Computed values

| crystal | symmetry | theory | E<sub>form</sub> [eV atom⁻¹] |
|---|---|---|---|
| Pd<sub>4</sub>CsSe<sub>2</sub>Cl<sub>4</sub> | No. 121 | r2SCAN meta-GGA | -0.84 |
| LiCuZnGeS4 | Pc | HSE06 hybrid DFT | -0.80 |